formula & symmetry & functional & remark & mixing enthalpy with respect to Pm$\bar{3}$m NbIr$_{3}$ and Pm$\bar{3}$m HfIr$_{3}$ [meV/atom] \\
\hline
trigonal Ir$_{9}$NbHf$_{2}$ & P$\bar{3}$m1, no. 164 & revTPSS & doubtful: it includes the strain energy of another functional's geometry & -13.31 \\